When Sr2NiSi (R3m) is calculated with r2SCAN+rVV10, the principal component of the electric field gradient at the nickel site is 3.50 ×10²¹ V/m², the EFG asymmetry (Ni) is 0.02, the magnitude of e²qQ/h at the Ni site is 13.7 MHz, the highest ν_NQR(Ni) is 6.85 MHz, the principal component of the electric field gradient at the silicon site is 1.60 ×10²¹ V/m² and the EFG asymmetry (Si) is 0.07. When Na2Au2Si (C2/c) is calculated with r²SCAN, the principal component of the electric field gradient at the gold site is 35.0 ×10²¹ V/m² and the EFG asymmetry (Au) is 0.29. When Hf6MnPt2 (Amm2) is calculated with r²SCAN, the principal component of the electric field gradient at the platinum site is -28.9 ×10²¹ V/m² and the EFG asymmetry (Pt) is 0.91. We ran r²SCAN on Au2InGaO6 (C2/c) and found that its principal component of the electric field gradient at the gold site is 9.35 ×10²¹ V/m², its EFG asymmetry (Au) is 0.52, its magnitude of e²qQ/h at the Au site is 124 MHz and its highest ν_NQR(Au) is 64.6 MHz.